crystal & space group & system & theory & calculated energy gap [eV] \\
\hline
TiHf3Mo2C3 & P3m1 & on the lattice of TiNb3Mo2C3 & r2SCAN meta-GGA & 0.00 \\
orthorhombic Sc2ZrIn & Pmmm, orthorhombic & - & HSE06 hybrid DFT & 0.00 \\
AlSiCN & P3m1 & +2.4% biaxial strain in the (0001) plane & WC & 3.46 \\
tetragonal MgZn2Se3 & I-4m2, tetragonal & -1% biaxial strain parallel to (001) & RS-DDH & 2.85 \\